Computed values

| Crystal | Space group | Method | Contrast of the mask's dense lines [%] | Mask's difference in best focus between two pitches [nm] |
|---|---|---|---|---|
| Mg5Pd2Ga5 | C2/m | Meep, on r2SCAN | 93.9 | 17.6 |
| parkerite-type Bi2Pd3Se2 | - | Meep, on r2SCAN | 95.0 | 9.6 |
| GaMn2Pd4Sb | R-3m | Meep, on r2SCAN | 96.4 | 6.3 |
| C15 HfW2 | Fd-3m | Meep, on r2SCAN | 95.7 | 5.6 |
| MgNi4Sc3 | R-3m | Meep, on r2SCAN | 93.4 | 13.2 |
| As4Cd3GeK2 | Cm | Meep, on r2SCAN | 92.7 | 12.3 |
| AuBi2Tb | P4/nmm | Meep, on r2SCAN | 93.2 | 11.3 |
| LiY2Al2O5S2 | Immm | Meep, on r2SCAN | 99.9 | 11.8 |